reaction CH3OH* + F* → CH3O* + HF* on Mo(110) precovered with 7.1 F per nm², surface cell area 1.12 nm² by harmonic transition-state theory on optB88-vdW//rev-vdW-DF2 (remark: the same calculation in rev-vdW-DF2 missed its lab check on clean surfaces' barriers; the layer rearranges into a higher form than its reference, and a lower one may exist; an adsorbed state may be short-lived) → base-10 logarithm of the per-site reverse rate constant in s⁻¹ at 300 °C and unit coverages 11.0
rock-salt TiC in Fm-3m, interstitial He, in the lowest form on its migration path by DFT-r2SCAN (remark: not checked against measurements) → lowest principal elastic dipole moment (positive sign: defect expands the lattice) 8.2 eV, intermediate eigenvalue of the elastic dipole tensor (positive for lattice expansion) 10.9 eV, largest principal value of the elastic dipole tensor (positive for lattice expansion) 10.9 eV
Ir(hfac) adsorbed on Ir(111), hfac: hexafluoroacetylacetonate by rev-vdW-DF2 → total net Bader charge summed over the adsorbate atoms -0.06 e, adsorbate-induced work function change, one adsorbate per 1.61 nm² -0.27 eV, highest harmonic vibrational frequency of the adsorbate 3159 cm-1
Al(110) + 26.7 O/nm² (adsorbed on the bare surface), 0.90 nm² surface cell by r2SCAN+rVV10 (remark: a rebuilt layer, which a real surface needn't reach; from a provisional projection) → average back-bond ICOHP to Al before surface modification (bonds that stay intact, surface Al that receives 3 added O) -1.75 eV, mean ICOHP of the intact Al–Al back bonds after modification, for surface Al bonded to 3 added O -1.47 eV
monoclinic hafnium(IV) oxide in P2_1/c, No. 14, Au atom occupying a Hf lattice site (Au_Hf), charge -2, spin 1/2, about C1 symmetry, nucleus: Hf with 7 O at 1.99 to 2.27 Å, 3.66 Å from the atom with the most spin by DFT-HSE06 → site spin magnetisation (Voronoi-cell integration) 0.005 electrons, d contribution to the site's PAW-sphere spin magnetisation 0.005 electrons
unsupported (111) nanosheet comprising 4 cationic layers of orthorhombic Pca21-ZrO2, polarization along c, 1 F⁻ adsorbed on the positive surface and 1 O replaced by F on the negative surface per 46 Å² cell by r2SCAN+rVV10 (remark: not checked against measurements) → fraction of the bulk polar displacement present at the slab centre, along the bulk polar direction 103 %, in-plane cation–anion polar displacement magnitude δ∥ at the film center 0.232 Å, out-of-plane cation displacement relative to the anions at the slab centre (towards the positive face) 0.187 Å
Cl at an asymmetric GB (Σ75, 52.2°, (3 -4 0)/(2 -11 10)) in NiAl (CsCl prototype), lowest-energy structure located, 3.25 solutes per nm² by LAK + Landauer transport (remark: the same calculation in r2SCAN missed its lab check on pure metals' clean boundaries; the solute changed the boundary's structure; a lower structure may exist; may not be converged) → increase in resistance-area product over the clean boundary 0.392 fΩ m², resistance-area product 1.17 fΩ m², mean reflection coefficient for electrons arriving from the (3 -4 0) grain 54.4 %, mean reflection coefficient for electrons arriving from the (2 -11 10) grain 54.9 %, Landauer conductance per unit area 0.4670 ×10¹⁵ S/m²
reaction GeH2F-GeH3 + HF2⁻ (Ge-Ge cleavage, aqueous, Ge cluster model), 3 extra explicit H2O, [etchant] = 1 M, associative pathway by ωB97M-V/C-PCM//B3LYP-D4 (remark: this method missed its lab check) → Gibbs energy change ΔG for forming the prereaction complex from the separated reactants at 25 °C 26.4 kJ mol⁻¹, Gibbs free energy at 25 °C of adduct intermediate Int1 referenced to the infinitely separated reactants 20.2 kJ mol⁻¹, Gibbs energy of the second transition state relative to the separated reactants (Ge-F forms, Ge-Ge breaks and H transfer, 25 °C) 126.8 kJ/mol, free energy of intermediate 2, with the bond cleaved and a new group on the centre, relative to the isolated reactants at 25 °C 117.7 kJ mol⁻¹, relative Gibbs energy of the third transition state (hydrogen transfer, 25 °C, separated reactants = 0) 120.7 kJ mol⁻¹, ΔGPC relative to isolated reactants (T = 25 °C) -0.9 kJ mol⁻¹
a-Ta2O5 (4.7 OH/nm²), reaction O-H* + MoOCl4 → O-MoOCl3* + HCl, lateral cell area 1.27 nm², under 10 Pa of gas by transition-state theory on optB88-vdW//r2SCAN+rVV10 (remark: r2SCAN+rVV10 missed its lab check on sticking probabilities; a lower path may exist; a proton moves first, over the path's highest saddle; one patch of a glass that a learned potential made; other bonds change too; the slab has a lower form) → log10(k_rev/s⁻¹) at 250 °C 6.3, log10 of the reactive sticking coefficient at 250 °C 0.0
initially bare Pd(110), after adsorbing 18.7 Cl per nm², reaction Cl(g) → Cl(surface), 0.86 nm² cell by RPBE//r2SCAN+rVV10 (remark: r2SCAN+rVV10 missed its lab check; a rebuilt layer, which a real surface needn't reach; its electronic state is in doubt; r2SCAN+rVV10's magnetism here may be an artefact) → mean ΔE_rxn from zero up to this coverage -2.06 eV
non-crystalline In–Ga–Zn oxide with [In]:[Ga]:[Zn] = 3:1:1, In atom (with a share of the trapped electrons; neighbours O at 2.04, 2.06, 2.17 and 2.36 Å; nearest metal Ga at 2.66 Å; 1.77 Å from the defect) at an O vacancy (charge 0; the missing O was bonded to 3 In and 1 Ga; nearest metals Ga at 1.6 Å, In at 1.8 Å, In at 2.4 Å, In at 2.7 Å and In at 3.4 Å) by DFT-r2SCAN (remark: not checked against measurements; a learned potential made the glass; with the core hole its sign may differ) → In 1s binding energy shift in the initial-state approximation, relative to the In mean in the pristine film 0.18 eV, initial-state In 1s core-level shift (CLS) from the same atom's binding energy in the pristine structure -0.07 eV
the gas-phase dissociation In(NCO)3⁺ → In(NCO)2⁺ + NCO by ωB97M-V//ωB97X-D3(BJ) (remark: not checked against measurements) → dissociation energy (T = 0 K) 1.17 eV
InGaZnO4 (R3m) with W on 25% of the In sites (3.1×10²¹ cm⁻³), crystal with Ga and Zn in separate layers, periodic array of neutral dopants, at the undoped r2SCAN lattice, no spin-orbit coupling by DFT-r2SCAN (remark: the same calculation in HSE06 missed its lab check; dopant states pin the Fermi level, so the carrier count is an estimate) → EF − EV 2.783 eV, optical band gap widening 1.039 eV
clean AlN(10-10), band of the twist of NH2 bonded to Al and N (mixed with the rock of NH2 bonded to Al and N; one mode per cell) at the reacting site after the step N2H4(g) → N2H3* + H* (at two bonded surface atoms (bare Al and bare N)), cell area 1.2 nm² by r2SCAN+rVV10 (remark: the product may have lower forms) → harmonic frequency 1264 cm-1
cubic diamond (carbon), substitutional F dopant (F_C), q = +1, no scattering by free electrons or holes by HSE06 (partly with r2SCAN force constants) + T-matrix and Boltzmann transport (remark: the same calculation in r2SCAN missed its lab check on dopants that give free carriers; from a small supercell, whose images affect the defect strongly) → defect density required to reduce the lattice thermal conductivity by 10% at 300 K 1.5e+18 cm^-3, defect density required to reduce the lattice thermal conductivity by 50% at 300 K 2.2e+19 cm^-3
α-AlF3(01-12) at its fivefold-coordinated site, ligand transfer F* + AlCl(CH3)2 → Cl* + AlF(CH3)2, which hands Cl to a top Al atom (originally bonded to 5 F), 1.92 nm² surface cell by r2SCAN+rVV10 (remark: the ligand ends on another atom) → Cl-Al distance in the product between the atoms that were meant to bond 3.95 Å